Q: What does DFT-HSE06 give for interstitial H near the interface of nitrided SiO2 on Si(110) (on the a-SiO2 side, 5.1 Å from interface 2, bonds: 1 O at charge +1, 1 Si at charge -1) (remark: one site in one model; one charge is only metastable; its depth differs with its charge; this method missed its lab check)?
A: The Et − Ev (+1/0), Si is 1.73 eV, the Ec − E(+1/0), Si is -0.61 eV, the thermodynamic charge-state transition energy (+1/0) measured from the valence band top of amorphous SiO2 is 5.30 eV, the EC − Et (+1/0, a-SiO2) is 2.17 eV, the Et − Ev (0/-1), Si is -0.17 eV and the Ec − E(0/-1), Si is 1.29 eV.

Task: estimate the DFT-r2SCAN result for an O vacancy near the interface of HfO2/SiO2 on Si(110) (1.9 Å into the amorphous SiO2 from interface 1, the upper (110) face of Si against SiO2, at a site bonded to 2 Si) (remark: one site in one model; a metastable level in HSE06; a nearby site is lower; a lower state of another sort isn't counted; the defect moves or rebonds away from this site; not converged with the cell's size; the same calculation in HSE06 missed its lab check).
Answer: Et − Ev (+2/+1), Si 0.17 eV